Simulation summary

Sb2SeTe2, sheet | GGA-PBEsol | me*: 0.10 m_e
Cd6Se5Te in R3, +3% uniaxial strain along [0001], other dimensions held | GGA-PBEsol | me*: 0.05 m_e
MoWS2Se2 in P-6m2, -0.75% biaxial strain in the (0001) plane | GFN1-xTB (tight binding) | me*: 0.82 m_e
O6Pb2ScV in Amm2, using the Pb2ScNbO6 cell parameters | GGA-PBEsol | me*: 1.61 m_e
BaCaO6Ti2 in P4/mmm | GLLB-SC | me*: 0.74 m_e
Al4PSb3 in P-43m, uniaxial [111] strain of +1% | WC | me*: 0.20 m_e
Cd3SnS2Se2 in P3m1 | LDA (VWN) | me*: 0.19 m_e
Hf3Sn3N8 in R-3m | GGA-PBE (remark: doubtful: the gap is so narrow that the bands may be inverted) | me*: 0.14 m_e
Mo3S4Se2, ultrathin sheet | GFN1-xTB (tight binding) | me*: 0.56 m_e
BrClIn2O2 in Pmm2 | PBE+D3(BJ) | me*: 0.29 m_e
BiHf2KO6 in Fm-3m | LDA (remark: doubtful) | me*: 0.25 m_e
AlLa2O6Sc in Fm-3m | SCAN | me*: 0.58 m_e